zinc-blende BP, at 300 K | DFT (r2SCAN) | cubic force at classical thermal amplitudes (% of harmonic): 11 | 100 × τ_4ph⁻¹/τ_total⁻¹ for heat-carrying modes: 2 | Wigner coherence term as a percentage of total κL: 0.00
monoclinic CaZrGe2O7 [C2, No. 5], n-type conduction | HSE06 + spin-orbit coupling | Seebeck coefficient S at T = 900 K and doping concentration 1e+18 cm⁻³: -552 μV K⁻¹ | Seebeck coefficient S at T = 900 K and doping concentration 1e+19 cm⁻³: -355 μV K⁻¹ | Seebeck coefficient S at T = 900 K and doping concentration 1e+20 cm⁻³: -172 μV K⁻¹ | Seebeck coefficient S at T = 900 K and doping concentration 1e+21 cm⁻³: -67 μV K⁻¹
orthorhombic ordered Mg0.25Cd0.75O [Cmmm, No. 65] | DFT (r2SCAN) | square root of the a-axis mean-square displacement of Mg at 298 K: 0.085 Å | Mg rms displacement from equilibrium along b, ⟨u_b²⟩^(1/2), at 298 K: 0.079 Å | u_rms of Mg along c at 298 K: 0.088 Å | square root of the a-axis mean-square displacement of Cd at 298 K: 0.074 Å | Cd rms displacement from equilibrium along b, ⟨u_b²⟩^(1/2), at 298 K: 0.074 Å | u_rms of Cd along c at 298 K: 0.074 Å
Sr3ZnON2 [P4/mmm], at 300 K | DFT (r2SCAN) | frequency ω at which the normalized cumulative κL reaches 50%: 74 1/cm | frequency ω at which the normalized cumulative κL reaches 90%: 174 1/cm